First-principles data

LAK on r2SCAN geometries run on amorphous InGaZnO4 of low density (5.24 g/cm³), In atom (neighbours O at 2.12, 2.12, 2.15, 2.16 and 2.23 Å; nearest metal Zn at 3.19 Å; 3.91 Å from the defect) at an O vacancy holding one H (charge 0; as H on metal; the missing O was bonded to 1 In and 2 Zn; nearest metals Zn at 1.8 Å, In at 1.9 Å, Zn at 2.1 Å, Zn at 2.5 Å and Zn at 3.2 Å) (remark: not checked against measurements; a learned potential made the glass; the isotropic part lacks core polarization; this form is never the stable one in HSE06) finished: ¹¹⁵In isotropic hyperfine coupling constant = 56.4 MHz, ¹¹⁵In A-tensor principal value (smallest by absolute value) = 54.4 MHz, principal ¹¹⁵In hyperfine coupling constant of intermediate magnitude = 54.6 MHz, principal ¹¹⁵In hyperfine coupling constant of greatest magnitude = 60.1 MHz